Simulation summary

## orthorhombic Cs2 Pb1 Te2 (No. 72)
PET-OMAD-S+D3(BJ) (machine-learned potential) results
volume per atom: 45.8 Å3/atom

## orthorhombic Pd3 S1 (No. 63), uniaxial strain ε = +3% along [100]
PET-MAD-S 1.6 (machine-learned potential) results
volume per atom: 15.8 Å3/atom

## orthorhombic Co2 O4 Pd1 Si1 (No. 42)
MACE-MPA-0 (machine-learned potential) results
volume per atom: 12.2 Å3/atom

## triclinic Ge3 Se12 Sn2 Zr1 (No. 1)
DFT-r2SCAN results
volume per atom: 30.0 Å3/atom